Crystal; Case; Theory; Remark; Result
CHNH* dissociation into CH* and NH* on Ru(10-15); -; RPBE//rev-vdW-DF2; -; transition-state energy relative to the adsorbed reactant 0.83 eV
dissociation of adsorbed CH3C(O)NCH into adsorbed CH3C(O)NC and H on Co(0001); -; RPBE//rev-vdW-DF2; -; transition-state energy relative to the adsorbed reactant 0.27 eV
reaction Mo(CH2CHCH2)Cp(CO)2* → Mo(cyclo[CCHCHCHCH])(CH2CHCH2)(CO)2* + H* on Mo(110); -; RPBE//rev-vdW-DF2; it probably has a faster way to split; "transition-state energy relative to the adsorbed reactant 1.28 eV; transition-state level on the energy profile, with the gas-phase reactant as zero -1.05 eV"
the reaction Al(N(CH3)2)(dmap)* → Al(N(CH3)2)* + dmap* on Al-terminated θ-CuAl2(001); dmap: 1-dimethylamino-2-propoxide; rev-vdW-DF2; this method missed its lab check; transition-state energy relative to the adsorbed reactant 1.46 eV
the reaction RhCp(CO)2* → Rh(cyclo[CCHCHCHCH])(CO)2* + H* on Rh(211); -; optB88-vdW//rev-vdW-DF2; "the same calculation in rev-vdW-DF2 missed its lab check; a bond is so stretched that an adsorbate may be little more than its pieces; the barrier may be too low, as DFT didn't follow the whole path; it probably has a faster way to split"; transition-state energy relative to the adsorbed reactant 0.56 eV
formation of Mo(NH2)Br* and H* from Mo(NH3)Br* on the Mo/N-terminated β-Mo2N(001) slab; -; optB88-vdW//rev-vdW-DF2; the same calculation in rev-vdW-DF2 missed its lab check; transition-state energy relative to the adsorbed reactant 0.72 eV
C2H4* → CH2CH* + H* on the Si-terminated C54-TiSi2(111) surface; -; rev-vdW-DF2; this method missed its lab check; "transition-state energy relative to the adsorbed reactant 0.69 eV; transition-state level on the energy profile, with the gas-phase reactant as zero -0.16 eV"
bond scission of adsorbed SiBr3CH3 that gives SiBr3* and CH3* on Si-terminated WSi2(112) with the tetragonal crystal structure; -; RPBE//rev-vdW-DF2; the reactant is unbound in this method, so this means little; transition-state energy relative to the adsorbed reactant 1.59 eV
SiH3Br(ads) → SiH2Br(ads) + H(ads) on Si-terminated NbSi2(10-12); -; r²SCAN+rVV10//rev-vdW-DF2; "the same calculation in rev-vdW-DF2 missed its lab check; it probably has a faster way to split; the top lies below the separated reactants or products"; "transition-state energy relative to the adsorbed reactant -0.05 eV; transition-state level on the energy profile, with the gas-phase reactant as zero -1.08 eV"
detachment of CH2CCH2 from surface-bound Ir(CH2CCH2), with both CH2CCH2 and Ir staying adsorbed, on Ir(211); -; RPBE//rev-vdW-DF2; -; transition-state energy relative to the adsorbed reactant 0.89 eV
reaction (MeCp)* → cyclo[C(CH2)CHCHCHCH]* + H* on Al/Sc-terminated Al3Sc(111); -; optB88-vdW//rev-vdW-DF2; the same calculation in rev-vdW-DF2 missed its lab check; transition-state energy relative to the adsorbed reactant 1.35 eV
dissociation of adsorbed CH3NHC into adsorbed CH3NC and H on W(110); -; rev-vdW-DF2; this method missed its lab check; transition-state energy relative to the adsorbed reactant 1.10 eV
reaction Zr(MeCp)* → Zr(cyclo[C(CH2)CHCHCHCH])* + H* on Si-terminated ZrSi2(021) (axes c < a < b); -; optB88-vdW//rev-vdW-DF2; "the same calculation in rev-vdW-DF2 missed its lab check; the barrier may be too low, as DFT didn't follow the whole path"; transition-state energy relative to the adsorbed reactant 1.27 eV
reaction TaCp(NH)(CO)* → TaCp(CO)* + NH* on N-terminated ε-TaN(10-11); -; rev-vdW-DF2; "this method missed its lab check; the saddle has no imaginary mode on a rigid slab; the barrier may be too low, as DFT didn't follow the whole path"; transition-state energy relative to the adsorbed reactant 0.38 eV
the reaction CoH(PF3)2* → Co(PF3)2* + H* on Al/Co-terminated CoAl(110); -; rev-vdW-DF2; "this method missed its lab check; the saddle has no imaginary mode on a rigid slab"; transition-state energy relative to the adsorbed reactant 0.21 eV
CH3N(ads) → CH2N(ads) + H(ads) on Al-terminated γ-TiAl(110); -; optB88-vdW//rev-vdW-DF2; the same calculation in rev-vdW-DF2 missed its lab check; transition-state energy relative to the adsorbed reactant 0.97 eV